At the HSE06@PBE level, a 2D sheet of ZrHfO$_{4}$ shows a conduction band minimum below the vacuum level of 2.53 eV.

According to HSE06@PBE, a 2D sheet of ZnCdCl$_{4}$ (in-plane ε$_{xx}$ = ε$_{yy}$ = +2.4%) has a conduction band minimum below the vacuum level of 3.75 eV.

At the PBEsol level, a 2D sheet of Ge$_{2}$SSe shows a conduction band minimum below the vacuum level of 3.37 eV.

At the r2SCAN level, a 2D sheet of Mo$_{3}$WSSe$_{7}$ (in-plane ε$_{xx}$ = ε$_{yy}$ = +1%) (remark: doubtful) shows a conduction band minimum below the vacuum level of 4.24 eV.

At the r2SCAN level, a 2D sheet of In$_{2}$SeS (remark: doubtful) shows a conduction band minimum below the vacuum level of 4.42 eV.

According to PBE, a 2D sheet of LaOBiS$_{2}$ has a conduction band minimum below the vacuum level of 4.34 eV.

At the PBE level, a sheet of InAl2GaSe6 (+3.6% biaxial strain in its plane) (remark: doubtful) shows a conduction band minimum below the vacuum level of 5.46 eV.

At the PBEsol level, a sheet of SbI3 (+1.6% biaxial strain in its plane) shows a conduction band minimum below the vacuum level of 4.00 eV.

According to RPBE, a 2D sheet of GaSbSe$_{3}$ (remark: doubtful) has a conduction band minimum below the vacuum level of 4.54 eV.

At the r2SCAN level, a 2D sheet of Mo$_{3}$WS$_{8}$ (+1.5% uniaxial strain along the shortest lattice vector) shows a conduction band minimum below the vacuum level of 4.41 eV.

At the PBE+D3(BJ) level, a sheet of InSbSeTe2 (on the lattice of BiSbSeTe2) (remark: doubtful) shows a conduction band minimum below the vacuum level of 4.41 eV.

According to WC, a 2D sheet of HfO$_{2}$ has a conduction band minimum below the vacuum level of 3.39 eV.